amorphous InGaZnO4, Ga atom (bonded to 4 O; 3.33 Å from the defect) at interstitial H (charge -1; as H on metal; nearest metals Zn at 1.6 Å, Ga at 1.8 Å, Ga at 2.7 Å, In at 3.1 Å and Ga at 3.3 Å)
functional: DFT-r2SCAN
remark: such values missed their lab check; a learned potential made the glass; usually not the lowest form at this charge
⁷¹Ga quadrupole coupling constant (C_Q): 6.9 MHz
asymmetry parameter of the nuclear quadrupole interaction: 0.65